Calculated properties

When S$_{4}$SnTa (C2/m) is calculated with r²SCAN+rVV10, the mean Bader basin volume (Sn) is 15.5 Å³, the mean Bader basin volume (Ta) is 12.3 Å³ and the mean Bader basin volume (S) is 26.1 Å³.
When GaNaO$_{8}$Se$_{2}$ (C2/m) is calculated with r2SCAN, the mean Bader basin volume (Na) is 9.0 Å³, the mean Bader basin volume (Ga) is 6.8 Å³, the mean Bader basin volume (Se) is 8.2 Å³ and the mean Bader basin volume (O) is 15.3 Å³.
When Ga$_{2}$Si$_{2}$Ti$_{5}$ (Cmce) is calculated with r2SCAN, the mean interband ε2 from 800 to 2500 nm is 33.
When GaGe$_{5}$La$_{8}$ (I-4) is calculated with r2SCAN, the mean Bader basin volume (La) is 25.2 Å³, the mean Bader basin volume (Ga) is 35.1 Å³ and the mean Bader basin volume (Ge) is 35.5 Å³.
When C$_{18}$H$_{17}$N$_{3}$O (P2$_{1}$/m) is calculated with r²SCAN+rVV10, the volume is 9.4 Å³ per atom.
When H$_{4}$Na$_{3}$Pt (Cmcm) is calculated with r2SCAN, the electrons per atom (filled shells, Pt 5d) is 9.1, the band centre from the Fermi level (filled shells, Pt 5d) is -4.56 eV, the electrons per atom (filled shells, H 1s) is 1.3 and the band centre from the Fermi level (filled shells, H 1s) is -5.94 eV.
We ran r²SCAN+rVV10 on La2Te (I4/mmm) and found that its resistivity times mean free path along worst axis is 35.6 ×10⁻¹⁶ Ω m².
We ran r2SCAN on BABF (P6$_{3}$/m) and found that its quadrupole coupling size (Al) is 5.50 MHz, its highest NQR line (Al) is 1.65 MHz, its field gradient Vzz (B) is 2.56 ×10²¹ V/m², its field gradient's asymmetry (B) is 0.00, its quadrupole coupling size (B) is 2.51 MHz and its highest NQR line (B) is 1.26 MHz.